Computed values

LDA run on YScIn2N4 (I-4m2), +3% biaxial strain in the (001) plane finished: theoretical band gap = 1.2 eV
LDA run on HfAuIn (F-43m) finished: theoretical band gap = 0.4 eV